Computed values

2H-AlN, S-on-N substitution | r²SCAN | QTAIM charge of the S atom with the defect in the +1 charge state: -1.74 e
gaseous Mn(CO)4 | r²SCAN-D4//PBE0-D3(BJ) (remark: a ground state's spin is unsure) | energy of the quartet relative to the doublet: 30.8 kJ/mol